Simulation summary

[hybrid DFT (HSE06)] Al4Nb3Ni16Ta (space group P-43m, #215) (remark: doubtful: the cell and its end members may not have kept one structure): energy of mixing from NbNi4Al and TaNi4Al in the F-43m structure = -0.482 meV/atom
[DFT (LDA)] H3Nb2Se6Ta (space group Cm, #8) (remark: doubtful): electron effective mass = 0.53 electron masses
[hybrid DFT (HSE06)] Al3CoRhRu(11-20) surface (space group P3m1, #156), t_film = 4.1 Å (remark: doubtful: it includes the strain energy of another functional's geometry): surface energy = 2.15 J/m²
[DFT (r2SCAN)] Au3Pt (space group C2/m, #12), neutral V_Pt defect, supercell of 32 atoms: mean outward shift of the defect site's first shell of neighbours = -0.035 Å, largest shift of a host atom = 0.049 Å
[DFT (PBEsol)] Cs2O4Te (space group I4/mmm, #139): electron effective mass = 0.72 electron masses
[HISS] C2MnY(11-20) surface (space group P6_3/mmc, #194), t_film = 6.7 Å: density of states within about 0.2 eV of the Fermi level = 0.143 states/eV per atom, spin polarisation near the Fermi level = -76.71 %
[DFT (PBEsol)] Ag3Pd(100) surface (space group Pmmn, #59), t_film = 9.3 Å: work function = 4.77 eV
[PET-OMat-S (machine-learned potential)] AgLa2Mg4Pt (space group Amm2, #38): bulk modulus = 52 GPa
[DFT (r2SCAN)] Mg2MnO6Pb (space group R3, #146), neutral V_Mg defect (site 2 of 2), supercell size: 40 atoms, reference: pure elements: formation energy = 8.74 eV
[hybrid DFT (HSE06)] Pb4Cd3SnSe8 (space group Pm), neutral Sn-on-Pb antisite (site 1 of 4), 32-atom cell: mean outward shift of the defect site's first shell of neighbours = -0.016 Å, largest shift of a host atom = 0.158 Å
[hybrid DFT (HSE06)] Al2CaO4 (space group P2_1/m, #11), Sn_Ca defect, substituted fraction x = 1/4: theoretical widest gap near the Fermi level = 4.311 eV, theoretical gap between filled and empty levels = 4.311 eV
[DFT (r2SCAN)] Co7Ge6Ti4 (space group Im-3m, #229), Si_Ge defect, substituted fraction x = 1/12: substitution energy = -0.68 eV
[DFT (LDA)] Sc2Sn5Ge (space group Amm2) (remark: doubtful: it includes the strain energy of another functional's geometry): energy of mixing from ScGe3 and ScSn3 in the P63/mmc structure = 21.03 meV/atom
[DFT (r2SCAN)] MoSe8TaW2 (space group P-6m2, #187), neutral Mo_Se defect (site 2 of 4), supercell of 36 atoms: density of states within about 0.4 eV of the Fermi level = 0.376 states/eV per atom
[TM] Co2NbRu4Ta (space group Pmm2, #25), neutral Co_Ta defect, supercell of 32 atoms: density of states within about 0.4 eV of the Fermi level = 1.122 states/eV per atom, spin polarisation near the Fermi level = -9.89 %, net spin moment of the cell = 6.48 μB, largest spin moment on one atom = 1.523 μB
[rVV10] Cl4LiTl (space group C2/m, #12), neutral Li_i defect, supercell size: 36 atoms, reference: pure elements: formation energy = -2.78 eV